Simulation summary

hexagonal VN (No. 187), F_i migration, kick-out of N by F, fastest direction, nearly isotropic, 1 bar each of HF and H2, dilute limit, no compound formation
functional: PBEsol + harmonic transition-state theory on rescaled r2SCAN geometries and vibrations
remark: not checked against measurements; a lower path may have been missed
common logarithm of the permeability coefficient in atoms per metre per second at 100 °C: -103.0
common logarithm of the permeability coefficient in atoms per metre per second at 400 °C: -49.0
common logarithm of the permeability coefficient in atoms per metre per second at 800 °C: -24.0

TiSi2 (Cmcm), P migration by the interstitial mechanism, at rest P takes a site of Si and pushes that atom out, in the fastest direction, along [001], under 1 bar of P2, as if the solution stayed dilute and no compound formed
functional: PBEsol + harmonic transition-state theory on rescaled r2SCAN geometries and vibrations
remark: not checked against measurements; the lowest interstitial has a host atom off its site, which may take a high barrier to reach; in the undisturbed crystal it would dissolve less, bind to vacancies more strongly and perhaps move faster; one saddle of the network is mostly a move of host atoms, with an assumed prefactor; a lower path may have been missed; reaching this path from the most stable site may cost more
common logarithm of the permeability coefficient in atoms per metre per second at 100 °C: -37.1
common logarithm of the permeability coefficient in atoms per metre per second at 400 °C: -13.0
common logarithm of the permeability coefficient in atoms per metre per second at 800 °C: -1.7

RhSi (Pnma), Ar migration by the interstitial mechanism, at rest Ar takes a site of Si and pushes that atom out, in the fastest direction, along [010], under 1 bar of Ar, as if the solution stayed dilute and no compound formed
functional: r2SCAN + harmonic transition-state theory
remark: not checked against measurements; the small cell strains the interstitial, raising its energy; the small cell strains the saddle, raising its energy; one saddle of the network is mostly a move of host atoms, with an assumed prefactor; a lower path may have been missed
common logarithm of the permeability coefficient in atoms per metre per second at 100 °C: -129.9
common logarithm of the permeability coefficient in atoms per metre per second at 400 °C: -65.3
common logarithm of the permeability coefficient in atoms per metre per second at 800 °C: -35.4

orthorhombic Mo2C (No. 60), N_i migration, kick-out configuration with N in place of C at the energy minimum, transport along the fastest axis [001], 1 bar N2 atmosphere, hypothetical dilute solution with no compound forming
functional: r2SCAN + harmonic transition-state theory
remark: not checked against measurements; the lowest interstitial has a host atom off its site, which may take a high barrier to reach; in the undisturbed crystal it would dissolve less, bind to vacancies more strongly and perhaps move faster; one saddle of the network is mostly a move of host atoms, with an assumed prefactor; reaching this path from the most stable site may cost more
common logarithm of the permeability coefficient in atoms per metre per second at 100 °C: -11.1
common logarithm of the permeability coefficient in atoms per metre per second at 400 °C: 1.8
common logarithm of the permeability coefficient in atoms per metre per second at 800 °C: 7.9

trigonal Ni2Al3 (No. 164), B_i migration, B replacing Ni at rest, the Ni atom expelled, fastest in-plane direction of (001), 1 bar B2H6 + 1 bar H2, ideal dilute solution, no compound phase
functional: r2SCAN+rVV10 + harmonic transition-state theory on rescaled r2SCAN geometries and vibrations
remark: not checked against measurements; the lowest interstitial has a host atom off its site, which may take a high barrier to reach; in the undisturbed crystal it would dissolve less, bind to vacancies more strongly and perhaps move faster; reaching this path from the most stable site may cost more
common logarithm of the permeability coefficient in atoms per metre per second at 100 °C: -4.2
common logarithm of the permeability coefficient in atoms per metre per second at 400 °C: 10.2

tetragonal WSi2 (No. 139), N_i migration, along the fastest axis, parallel to the (001) plane, NH3 and H2 partial pressures of 1 bar each, dilute-solution approximation, compound formation neglected
functional: r2SCAN + harmonic transition-state theory
remark: not checked against measurements
common logarithm of the permeability coefficient in atoms per metre per second at 100 °C: -41.4
common logarithm of the permeability coefficient in atoms per metre per second at 400 °C: -12.5
common logarithm of the permeability coefficient in atoms per metre per second at 800 °C: 1.1

orthorhombic ZrSi2 (No. 63), O_i migration, fastest diffusion direction [100], 1 bar O2, dilute limit assumed, compound formation neglected
functional: r2SCAN+rVV10 + harmonic transition-state theory on rescaled r2SCAN geometries and vibrations
remark: not checked against measurements; an unconverged hop may be higher; beyond the dilute limit, so only a formal value
common logarithm of the permeability coefficient in atoms per metre per second at 100 °C: 27.5
common logarithm of the permeability coefficient in atoms per metre per second at 400 °C: 23.1
common logarithm of the permeability coefficient in atoms per metre per second at 800 °C: 21.2

cubic PtAl2 (No. 225), Ar_i migration, lowest-energy state has Ar occupying a Pt site with that Pt displaced, Ar partial pressure 1 bar, assuming dilute solution and no compound
functional: RPBE + harmonic transition-state theory on rescaled r2SCAN geometries and vibrations
remark: not checked against measurements; the lowest interstitial has a host atom off its site, which may take a high barrier to reach; in the undisturbed crystal it would dissolve less, bind to vacancies much more strongly and perhaps move faster; the saddle has a very soft mode, so its vibrations are rough; one saddle of the network is mostly a move of host atoms, with an assumed prefactor; reaching this path from the most stable site may cost more
common logarithm of the permeability coefficient in atoms per metre per second at 100 °C: -70.6
common logarithm of the permeability coefficient in atoms per metre per second at 400 °C: -31.9
common logarithm of the permeability coefficient in atoms per metre per second at 800 °C: -13.9

cubic Au (No. 225), C_i migration, P_CH4 = P_H2 = 1 bar, hypothetical dilute solution with compound formation suppressed
functional: r2SCAN+rVV10 + harmonic transition-state theory on rescaled r2SCAN geometries and vibrations
remark: the same calculation in r2SCAN missed its lab check on diffusivities
common logarithm of the permeability coefficient in atoms per metre per second at 100 °C: -48.8
common logarithm of the permeability coefficient in atoms per metre per second at 400 °C: -14.5
common logarithm of the permeability coefficient in atoms per metre per second at 800 °C: 1.6

NbAl3 (I4/mmm), Cl migration by the interstitial mechanism, in the fastest direction, within the (001) plane, under 1 bar each of HCl and H2, as if the solution stayed dilute and no compound formed
functional: PBEsol + harmonic transition-state theory on rescaled r2SCAN geometries and vibrations
remark: not checked against measurements
common logarithm of the permeability coefficient in atoms per metre per second at 100 °C: -68.6
common logarithm of the permeability coefficient in atoms per metre per second at 400 °C: -30.3
common logarithm of the permeability coefficient in atoms per metre per second at 800 °C: -12.4

cubic Pt (No. 225), I_i migration, migrating iodine ejects and replaces a lattice platinum atom, exposed to HI and H2 at 1 bar each, for a hypothetical dilute solution that forms no compound
functional: PBEsol + harmonic transition-state theory on rescaled r2SCAN geometries and vibrations
remark: not checked against measurements; run without spin, though r2SCAN would give the crystal moments; the small cell strains the interstitial, raising its energy; the small cell strains the saddle, raising its energy; one saddle of the network is mostly a move of host atoms, with an assumed prefactor
common logarithm of the permeability coefficient in atoms per metre per second at 100 °C: -95.3
common logarithm of the permeability coefficient in atoms per metre per second at 400 °C: -44.8
common logarithm of the permeability coefficient in atoms per metre per second at 800 °C: -21.4

tetragonal Ti2N (No. 136), S_i migration, S on the N site with that atom kicked out in the ground state, along the fastest diffusion direction, [001], H2S and H2 at 1 bar each, assuming a dilute solution and no compound formation
functional: r2SCAN+rVV10 + harmonic transition-state theory on rescaled r2SCAN geometries and vibrations
remark: not checked against measurements; the lowest interstitial has a host atom off its site, which may take a high barrier to reach; in the undisturbed crystal it would dissolve less, bind to vacancies more strongly and perhaps move faster; one saddle of the network is mostly a move of host atoms, with an assumed prefactor; reaching this path from the most stable site may cost more; beyond the dilute limit, so only a formal value
common logarithm of the permeability coefficient in atoms per metre per second at 100 °C: 12.6
common logarithm of the permeability coefficient in atoms per metre per second at 400 °C: 15.5
common logarithm of the permeability coefficient in atoms per metre per second at 800 °C: 17.0

tetragonal TiAlN2 (No. 141), P_i migration, resting configuration: P substituting for N, displaced N atom pushed off its site, maximum-diffusivity direction within the (001) plane, P_P2 = 1 bar, dilute solution assumed, no compound formed
functional: PBEsol + harmonic transition-state theory on rescaled r2SCAN geometries and vibrations
remark: not checked against measurements; the small cell strains the interstitial, raising its energy; the small cell strains the saddle, raising its energy; one saddle of the network is mostly a move of host atoms, with an assumed prefactor
common logarithm of the permeability coefficient in atoms per metre per second at 100 °C: -92.9
common logarithm of the permeability coefficient in atoms per metre per second at 400 °C: -43.8
common logarithm of the permeability coefficient in atoms per metre per second at 800 °C: -21.0

hexagonal VSi2 (No. 180), F_i migration, along [001], the fastest diffusion direction, p(HF) = p(H2) = 1 bar, assuming a dilute solution and no compound formation
functional: r2SCAN + harmonic transition-state theory
remark: not checked against measurements; reaching this path from the most stable site may cost more
common logarithm of the permeability coefficient in atoms per metre per second at 100 °C: -46.0
common logarithm of the permeability coefficient in atoms per metre per second at 400 °C: -17.5
common logarithm of the permeability coefficient in atoms per metre per second at 800 °C: -4.3

Nb4N3 (I4/mmm), O migration by the interstitial mechanism, at rest O takes a site of N and pushes that atom out, in the fastest direction, within the (001) plane, under 1 bar of O2, as if the solution stayed dilute and no compound formed
functional: PBEsol + harmonic transition-state theory on rescaled r2SCAN geometries and vibrations
remark: not checked against measurements; the lowest interstitial has a host atom off its site, which may take a high barrier to reach; in the undisturbed crystal it would dissolve less, bind to vacancies more strongly and perhaps move faster; one saddle of the network is mostly a move of host atoms, with an assumed prefactor; a lower path may have been missed; reaching this path from the most stable site may cost more; beyond the dilute limit, so only a formal value
common logarithm of the permeability coefficient in atoms per metre per second at 100 °C: 6.9
common logarithm of the permeability coefficient in atoms per metre per second at 400 °C: 11.9
common logarithm of the permeability coefficient in atoms per metre per second at 800 °C: 14.2

Mo3Si (Pm-3n), N migration by the interstitial mechanism, under 1 bar of N2, as if the solution stayed dilute and no compound formed
functional: RPBE + harmonic transition-state theory on rescaled r2SCAN geometries and vibrations
remark: not checked against measurements
common logarithm of the permeability coefficient in atoms per metre per second at 100 °C: -25.7
common logarithm of the permeability coefficient in atoms per metre per second at 400 °C: -6.1
common logarithm of the permeability coefficient in atoms per metre per second at 800 °C: 3.0

Ru2Al3 (I4/mmm), B migration by the interstitial mechanism, in the fastest direction, within the (001) plane, under 1 bar each of B2H6 and H2, as if the solution stayed dilute and no compound formed
functional: r2SCAN+rVV10 + harmonic transition-state theory on rescaled r2SCAN geometries and vibrations
remark: not checked against measurements; beyond the dilute limit, so only a formal value
common logarithm of the permeability coefficient in atoms per metre per second at 400 °C: 7.2
common logarithm of the permeability coefficient in atoms per metre per second at 800 °C: 14.8

RhAl (Pm-3m), Ar migration by the interstitial mechanism, under 1 bar of Ar, as if the solution stayed dilute and no compound formed
functional: r2SCAN + harmonic transition-state theory
remark: not checked against measurements; the small cell strains the interstitial, raising its energy; the small cell strains the saddle, raising its energy; a lower path may have been missed
common logarithm of the permeability coefficient in atoms per metre per second at 100 °C: -168.9
common logarithm of the permeability coefficient in atoms per metre per second at 400 °C: -86.7
common logarithm of the permeability coefficient in atoms per metre per second at 800 °C: -48.6

cubic ZrN (No. 225), B_i migration, resting configuration: B substitutes for N and expels it, in 1 bar B2H6 + 1 bar H2, ideal dilute solution without compound formation
functional: PBEsol + harmonic transition-state theory on rescaled r2SCAN geometries and vibrations
remark: not checked against measurements
common logarithm of the permeability coefficient in atoms per metre per second at 100 °C: -54.6
common logarithm of the permeability coefficient in atoms per metre per second at 400 °C: -17.7
common logarithm of the permeability coefficient in atoms per metre per second at 800 °C: -0.5

tetragonal Ta (No. 136), B_i migration, along the fastest axis, parallel to the (001) plane, B2H6 and H2 partial pressures of 1 bar each, dilute-solution approximation, compound formation neglected
functional: RPBE + harmonic transition-state theory on rescaled r2SCAN geometries and vibrations
remark: the same calculation in r2SCAN missed its lab check on diffusivities; beyond the dilute limit, so only a formal value
common logarithm of the permeability coefficient in atoms per metre per second at 100 °C: 19.9
common logarithm of the permeability coefficient in atoms per metre per second at 400 °C: 23.4
common logarithm of the permeability coefficient in atoms per metre per second at 800 °C: 25.1

Ti2AlN (P63/mmc), B migration by the interstitial mechanism, in the fastest direction, within the (001) plane, under 1 bar each of B2H6 and H2, as if the solution stayed dilute and no compound formed
functional: PBEsol + harmonic transition-state theory on rescaled r2SCAN geometries and vibrations
remark: not checked against measurements; beyond the dilute limit, so only a formal value
common logarithm of the permeability coefficient in atoms per metre per second at 400 °C: 12.8
common logarithm of the permeability coefficient in atoms per metre per second at 800 °C: 18.3

NbSi2 (P6222), C migration by the interstitial mechanism, in the fastest direction, within the (001) plane, under 1 bar each of CH4 and H2, as if the solution stayed dilute and no compound formed
functional: r2SCAN+rVV10 + harmonic transition-state theory on rescaled r2SCAN geometries and vibrations
remark: not checked against measurements
common logarithm of the permeability coefficient in atoms per metre per second at 100 °C: -36.0
common logarithm of the permeability coefficient in atoms per metre per second at 400 °C: -7.6
common logarithm of the permeability coefficient in atoms per metre per second at 800 °C: 5.8

cubic Ni3Si (No. 221), Cl_i migration, P_HCl = P_H2 = 1 bar, hypothetical dilute solution with compound formation suppressed
functional: r2SCAN+rVV10 + harmonic transition-state theory on rescaled r2SCAN geometries and vibrations
remark: not checked against measurements; the small cell strains the interstitial, raising its energy; the small cell strains the saddle, raising its energy; reaching this path from the most stable site may cost more
common logarithm of the permeability coefficient in atoms per metre per second at 100 °C: -86.0
common logarithm of the permeability coefficient in atoms per metre per second at 400 °C: -40.0
common logarithm of the permeability coefficient in atoms per metre per second at 800 °C: -18.6

trigonal Ta2C (No. 164), F_i migration, 1 bar F2 atmosphere, fastest transport direction, lying in the (001) plane, ideal dilute solution assumed, compound formation excluded
functional: r2SCAN + harmonic transition-state theory
remark: not checked against measurements; one saddle of the network is mostly a move of host atoms, with an assumed prefactor; beyond the dilute limit, so only a formal value
common logarithm of the permeability coefficient in atoms per metre per second at 100 °C: 6.2
common logarithm of the permeability coefficient in atoms per metre per second at 400 °C: 11.3
common logarithm of the permeability coefficient in atoms per metre per second at 800 °C: 13.7

cubic RuTi (No. 221), N_i migration, N2 pressure of 1 bar, dilute limit assumed, compound phases excluded
functional: r2SCAN+rVV10 + harmonic transition-state theory on rescaled r2SCAN geometries and vibrations
remark: not checked against measurements
common logarithm of the permeability coefficient in atoms per metre per second at 400 °C: 5.1
common logarithm of the permeability coefficient in atoms per metre per second at 800 °C: 10.0

tetragonal TiTaN2 (No. 141), O_i migration, migration through the N site with O kicking out its occupant, in the [001] direction of maximum diffusivity, H2O/H2 atmosphere at 1 bar per gas, extrapolated from infinite dilution without compound formation
functional: r2SCAN + harmonic transition-state theory
remark: not checked against measurements; the real crystal is probably full of vacancies, unlike this ideal one; one saddle of the network is mostly a move of host atoms, with an assumed prefactor
common logarithm of the permeability coefficient in atoms per metre per second at 100 °C: -35.2
common logarithm of the permeability coefficient in atoms per metre per second at 400 °C: -10.6
common logarithm of the permeability coefficient in atoms per metre per second at 800 °C: 0.9

HfN (Fm-3m), P migration by the interstitial mechanism, at rest P takes a site of N and pushes that atom out, under 1 bar of P2, as if the solution stayed dilute and no compound formed
functional: PBEsol + harmonic transition-state theory on rescaled r2SCAN geometries and vibrations
remark: not checked against measurements; the small cell strains the interstitial, raising its energy; the small cell strains the saddle, raising its energy
common logarithm of the permeability coefficient in atoms per metre per second at 100 °C: -93.4
common logarithm of the permeability coefficient in atoms per metre per second at 400 °C: -43.8
common logarithm of the permeability coefficient in atoms per metre per second at 800 °C: -20.7

tetragonal RuO2 (No. 136), Ar_i migration, along the fastest direction [001], Ar pressure of 1 bar, assuming a dilute solution and no compound formation
functional: r2SCAN + harmonic transition-state theory
remark: not checked against measurements; run without spin, though r2SCAN would give the crystal moments; the small cell strains the interstitial, raising its energy; reaching this path from the most stable site may cost more
common logarithm of the permeability coefficient in atoms per metre per second at 100 °C: -112.7
common logarithm of the permeability coefficient in atoms per metre per second at 400 °C: -56.1
common logarithm of the permeability coefficient in atoms per metre per second at 800 °C: -29.8

cubic Mo3Al (No. 223), P_i migration, P_PH3 = P_H2 = 1 bar, hypothetical dilute solution with compound formation suppressed
functional: RPBE + harmonic transition-state theory on rescaled r2SCAN geometries and vibrations
remark: not checked against measurements
common logarithm of the permeability coefficient in atoms per metre per second at 100 °C: -35.4
common logarithm of the permeability coefficient in atoms per metre per second at 400 °C: -9.4
common logarithm of the permeability coefficient in atoms per metre per second at 800 °C: 2.8

orthorhombic IrSi (No. 62), Br_i migration, kick-out configuration with Br in place of Si at the energy minimum, transport along the fastest axis [010], 1 bar Br2 atmosphere, hypothetical dilute solution with no compound forming
functional: r2SCAN + harmonic transition-state theory
remark: not checked against measurements; the lowest interstitial has a host atom off its site, which may take a high barrier to reach; the small cell strains the interstitial, raising its energy; the small cell strains the saddle, raising its energy
common logarithm of the permeability coefficient in atoms per metre per second at 100 °C: -82.4
common logarithm of the permeability coefficient in atoms per metre per second at 400 °C: -38.0
common logarithm of the permeability coefficient in atoms per metre per second at 800 °C: -17.3